Simulation summary

With GGA-PBEsol, we obtain for Ba<sub>2</sub>LuZrO<sub>6</sub> [C2/m, #12] a bulk modulus of 127 GPa. With r2SCAN meta-GGA, we obtain for LuSH [P-6m2, #187] (on the lattice of YSH) a mean NN distance of 2.395 Å and an average Lu-site bond length (3 nearest neighbors) of 2.162 Å. With r²SCAN0, we obtain for LaN [P6<sub>3</sub>/mmc, #194] a calculated E<sub>g</sub> (direct) of 2.135 eV. With r²SCAN+D3(BJ)-ATM, we obtain for ordered ZrS<sub>0.5</sub>Se<sub>0.5</sub>Te [P3m1, #156] (+1% uniaxial strain along [11-20], other dimensions held) a DOS near E<sub>F</sub> (about ±0.2 eV) of 0.104 states/eV per atom, a strain energy of 0.707 meV atom⁻¹ and a uniaxial tensile stress (negative in compression) of 0.887 GPa. With GGA-PBEsol, we obtain for Hf2Zr2Al3 [P6/mmm] (remark: without LO-TO splitting) a highest optical phonon frequency at Γ of 414 cm⁻¹. With rSCAN, we obtain for TiNiP [P-6m2, #187] a DOS near E<sub>F</sub> (about ±0.2 eV) of 0.689 states/eV per atom and an average electron speed at the Fermi level of 3.116 10⁵ m/s. Calculations on TiSiO<sub>4</sub> [Pnc2, #30] with r²SCAN+D3(BJ)-ATM yield a low-frequency dielectric constant of 25.2. Experiment gives Ti0.5Si0.5O2 (alloy) a static permittivity of 23 (sol-gel film calcined at 600 C, 0.5 kHz to 13 MHz, approximate). Calculations on wurtzite CdS (+1.5% biaxial strain in the (11-20) plane, other dimensions held) with r2SCAN meta-GGA yield a mean NN distance of 2.571 Å, a distance from cadmium to the closest atom in its first coordination shell of 2.571 Å and a maximum first-shell bond length around cadmium of 2.580 Å. With GGA-PBEsol, we obtain for CaZn<sub>3</sub>W<sub>4</sub>O<sub>16</sub> [P2, #3] a low-frequency dielectric constant of 18.9. With r2SCAN meta-GGA, we obtain for GaAl2BN4 [I-4] an average electron effective mass of 0.45 m₀. Calculations on TaNbMoAl [P4mm, #99] with HSE06 hybrid DFT yield a DOS near E<sub>F</sub> (about ±0.2 eV) of 0.461 states/eV per atom and an average electron speed at the Fermi level of 3.971 10⁵ m/s. Calculations on Ga3NSbAs [Cc] with r2SCAN meta-GGA yield a formation energy per atom of -0.19 eV atom⁻¹. Calculations on cubic perovskite BaCrO3 [Pm-3m] with GGA-PBEsol (remark: not the ground state) yield a mean atomic volume of 11.7 Å³ per atom. Calculations on TaMoRuPt [Pmmm, #47] with r2SCAN meta-GGA yield a formation energy per atom of -0.38 eV atom⁻¹. Calculations on MgSn<sub>2</sub>GeO<sub>4</sub> [I4mm, #107] with revM11 yield a calculated bandgap energy of 6.67 eV. With r2SCAN meta-GGA, we obtain for Ag<sub>4</sub>Cu<sub>3</sub>AuSb<sub>4</sub> [I-42m, #121] a calculated bandgap energy of 0.00 eV.